| Crystal | Space group | Functional | Result |
|---|---|---|---|
| Rh6Sn4B | P63/mmc | r²SCAN, for the best-conducting or the mean polarisation | photon energy at which the interband ε_2 reaches 1 for the best-conducting or the mean polarization 0.32 eV |
| CdSn2As2 | R-3m | r²SCAN+rVV10, for the best-conducting or the mean polarisation | photon energy at which the interband ε_2 reaches 1 for the best-conducting or the mean polarization 0.52 eV |
| Sc2HCl2 | C2/m | r²SCAN, for the best-conducting or the mean polarisation | photon energy at which the interband ε_2 reaches 1 for the best-conducting or the mean polarization 0.85 eV; lowest plasmon energy (best-conducting or mean polarization) 0.52 eV |
| Sr2Ir | Fm-3m | r²SCAN, for the best-conducting or the mean polarisation | photon energy at which the interband ε_2 reaches 1 for the best-conducting or the mean polarization 1.05 eV; lowest plasmon energy (best-conducting or mean polarization) 0.82 eV |